Computed values

Calculations on Ga₂Ce₃B₁₂ [I4/mmm] with r2SCAN yield a ρ of 5.48 g/cm3, a formation energy with respect to competing phases of 91 meV/atom, an atomisation energy per atom of 5.93 eV/atom and a DOS at the Fermi level of 0.41 per eV per atom. With r²SCAN+U, we obtain for TiMnBa₂O₆ [R3m] a ρ of 5.99 g/cm3 and a formation energy with respect to competing phases of -4 meV/atom. Calculations on ordered YBr₀.₅Cl₂.₅ [Pm] with r²SCAN+rVV10 yield a ρ of 3.71 g/cm3, a formation energy with respect to competing phases of 12 meV/atom and an atomisation energy per atom of 4.68 eV/atom. With r2SCAN, we obtain for Co₃Fe₃Si₂ [R3m] a ρ of 7.66 g/cm3, a formation energy with respect to competing phases of -18 meV/atom, an atomisation energy per atom of 5.07 eV/atom and a DOS at the Fermi level of 0.18 per eV per atom. Calculations on In₂NbTi [P4/mmm] with r2SCAN yield a ρ of 8.05 g/cm3, an atomisation energy per atom of 4.15 eV/atom and a DOS at the Fermi level of 0.50 per eV per atom. With r²SCAN+U, we obtain for Cr₂Rb₄I₇Br₂ [Cmm2] a ρ of 3.70 g/cm3 and a formation energy with respect to competing phases of 51 meV/atom. With r²SCAN+U, we obtain for MoMnSr₂O₆ [R3̄] a ρ of 5.46 g/cm3 and a formation energy with respect to competing phases of -16 meV/atom. Experiment gives MoMnSr2O6 ((NH4)3FeF6 type, Fm-3m) a density of 5.516 g/cm³ (X-ray density). With r²SCAN+rVV10, we obtain for Sc₂CSe [R3̄m] a ρ of 4.64 g/cm3, an atomisation energy per atom of 6.12 eV/atom and a DOS at the Fermi level of 0.053 per eV per atom.